Simulation summary

compound  space group  system  method  result  experimental value
chalcopyrite SnZnP2  I-42d, no. 122  -1% biaxial strain parallel to (001)  HSE06  lattice constant a 5.609 Å; lattice constant c 11.45 Å; density 4.539 g/cm³; mean distance to the nearest neighbour 2.417 Å; shortest distance from Sn to its first shell of neighbours 2.506 Å; longest distance from Sn to its first shell of neighbours 2.506 Å  unstrained SnZnP2 (chalcopyrite, I-42d): a = 5.652, c = 11.305 Å (298 K), density = 4.53 g/cm³ (from lattice constants)
LaYP2  R-3m  -  r2SCAN  lattice constant a 4.154 Å; lattice constant c 20.34 Å; density 4.749 g/cm³; mean distance to the nearest neighbour 2.911 Å  -